Simulation summary

* Tl3Na2KCl6 [C2/m, #12]: r2SCAN+rVV10 hole effective mass at 16° from [10−1] 0.71 m_e, hole effective mass along the b axis 2.5 m_e, hole effective mass at 25° from [101] 3.0 m_e
* CoLa2Ge2 [C2/m, #12]: DFT (r2SCAN) heat of formation -0.70 eV per atom